[RPBE ΔSCF on r2SCAN+rVV10 geometries] Mo(110) with one threefold-site O atom per two top-layer Mo atoms (2×1 periodicity), C atom (in C12H30HfN3; bonded to 2 H, N and C; one of 6 alike) of reacted Hf(NEt2)4 (split into C12H30HfN3 (on O) and C4H10N (on Mo)), adsorbed at a surface density of 0.55 × 10¹⁴ per cm² (remark: its lab check passed, but had no case like this; other products may be lower): EB(C 1s) (EF = 0, calibrated to one experimental line) = 285.50 eV
[r2SCAN+rVV10//rev-vdW-DF2] atomic hydrogen adsorbed on ruthenium (10-15) with oxygen preadsorbed at 3.0 atoms/nm², simulation cell of 1.35 nm² in the surface plane (remark: the same calculation in rev-vdW-DF2 missed its lab check on clean surfaces): formation energy relative to H2(g) = -0.67 eV, change in adsorbate binding energy from the clean surface (positive = weakened, negative = strengthened) = 0.08 eV
[LAK on r2SCAN+rVV10 geometries] γ-InSe (R3m) with N on 6.25% of the Se sites (1.1×10²¹ cm⁻³), bulk layered crystal, periodic array of neutral dopants, site beside 3 In (in its layer's upper half, along z), at the undoped r2SCAN+rVV10 lattice, site symmetry 3m, no spin-orbit coupling (remark: not checked against measurements; another form is close in energy, and other methods may prefer it; its carriers are neither clearly free nor bound): dopant-induced CB edge shift (host-core reference) = -0.252 eV, band-unfolding weight of the CBM state = 79 %, proportion of the CBM wavefunction residing on N = 4.4 %, difference in conduction band edge energy between spin channels (minority minus majority) = 0.071 eV
[HSE06] silicon vacancy near the interface of silicon pseudomorphic to Si0.75Ge0.25(001), 2.0 Å deep on the Si side of interface 1, 4 Si bonds at the site (remark: one site in one model; a nearby site is lower; a lower state of another sort isn't counted; this method missed its lab check; includes rebonding): vertical CTL from q = -1 to q = -2 with respect to the Si0.75Ge0.25 VBM = 1.04 eV, reorganization energy in the final charge state, q = -1 → -2 = 0.28 eV, vertical CTL from q = -2 to q = -1 with respect to the Si0.75Ge0.25 VBM = 0.51 eV, reorganization energy in the final charge state, q = -2 → -1 = 0.26 eV, total mass-weighted displacement, -1/-2 = 7.0 amu^½ Å
[rev-vdW-DF2//r2SCAN+rVV10] SiMe2(NMe2)2 adsorbed on chlorinated monoclinic HfO2(-111), with 2.3 terminal Cl and 6.9 bridging Cl per nm², coverage 0.76 × 10¹⁴ cm⁻², molecular state (remark: not checked against measurements): ΔE_ads (negative means binding) = -0.48 eV
[G0W0@ωB97X-D3(BJ)//ωB97X-D3(BJ)] gaseous CFClBr, name: bromochlorofluoromethyl radical (remark: not checked against measurements): IE of occupied level 7, numbered from the top with degenerate levels merged = 14.3 eV, IE of occupied level 8, numbered from the top with degenerate levels merged = 17.0 eV, IE of occupied level 9, numbered from the top with degenerate levels merged = 17.8 eV, IE of occupied level 10, numbered from the top with degenerate levels merged = 18.0 eV, IE of occupied level 11, numbered from the top with degenerate levels merged = 18.2 eV, IE of occupied level 12, numbered from the top with degenerate levels merged = 21.3 eV
[binary-encounter-Bethe (BEB) theory on G0W0 levels//ωB97X-D3(BJ)] gaseous GaH2(OtBu), name: (tert-butoxo)dihydridogallium (remark: not checked against measurements): total cross section for ionization by electron impact at 100 eV = 16.8 Å², total cross section for ionization by electron impact at 200 eV = 13.7 Å², total cross section for ionization by electron impact at 500 eV = 8.30 Å², total cross section for ionization by electron impact at 1000 eV = 5.15 Å²
[TASK on r2SCAN+rVV10 geometries] γ-InSe (R3m) with As on 3.12% of the Se sites (5.3×10²⁰ cm⁻³), bulk layered crystal, periodic array of neutral dopants, site beside 3 In (in its layer's lower half, along z), at the undoped r2SCAN+rVV10 lattice, site symmetry 3m, no spin-orbit coupling (remark: not checked against measurements; another form is close in energy, and other methods may prefer it): unfolded spectral weight at the Fermi level = 67 %, fraction of the band's weight on arsenic at the Fermi surface = 15 %, projected weight of the undoped band on the atom to be replaced, at the Fermi surface = 2.3 %
[RPBE//rev-vdW-DF2] the reaction SiHCl3* → SiCl3* + H* on Ni/Si-terminated NiSi(111) precovered with 0.6 iPr-dad per nm², 1.54 nm² cell, iPr-dad: 1,4-diisopropyl-1,4-diazabutadiene: ETS relative to the gas-phase reactant = 0.64 eV
[HSE06] zinc telluride, Cr at an interstitial site, chemical potentials referenced to the elemental phases (remark: a lower state may be missing; the guest may have taken a host atom's site; a hybrid suits this metal reservoir poorly; not checked against measurements): E_form at the VBM (q = -1) = 4.32 eV
[r2SCAN on HSE06 geometries] monoclinic zirconia, Tc at the Zr position, charge -1, spin 1, about C1 symmetry, nucleus: O with 3 Zr at 2.13 to 2.25 Å and 1 Tc at 2.22 Å, 2.22 Å from the atom with the most spin (remark: in a test radical the isotropic part was over 25% off the all-electron value): ¹⁷O A_iso = -7.19 MHz, uniaxial hyperfine constant b of the oxygen-17 nucleus (A∥ = a + 2b) = -2.07 MHz
[r2SCAN ΔSCF on r2SCAN+rVV10 geometries] bare Rh(111) surface, Br atom (bonded to Ti, and to 3 Rh of the surface) of intact adsorbed TiBr4, adsorbed at a surface density of 1.01 × 10¹⁴ per cm² (remark: not checked against measurements; partly dissociated, with a bond stretched by over 18%): ΔBE(Br 3d5/2) vs. Br bonded to Ti in TiBr4(g) (adsorbate-free surface work function Φ added) = -1.96 eV, Br 3d5/2 BE shift, initial-state part (adsorbate-free surface WF added, reference: Br bonded to Ti in gas-phase TiBr4) = 0.67 eV, Br 3d5/2 BE shift due to final-state effects, referenced to Br bound to Ti in TiBr4 vapor (WF of the adsorbate-free surface added to the BE) = -2.63 eV